Computed values

With PBE0-D3(BJ)//ωB97X-D3(BJ), we obtain for the gas-phase dissociation SbCl2(SH) → SbCl2 + SH (remark: not checked against measurements) a bond dissociation energy D_0 of 2.59 eV.
Calculations on the reaction LaI2(g) → LaI(g) + I(g) with PBE0-D3(BJ)//ωB97X-D3(BJ) (remark: not checked against measurements; includes a large, rough spin-orbit shift; a ground state's spin is unsure) yield a bond dissociation energy D_0 of 3.82 eV.